| compound | space group | functional | hole mass (harmonic mean over directions) [m_e] |
|---|---|---|---|
| Sc3BN4 | Pm | PBEsol | 0.927 |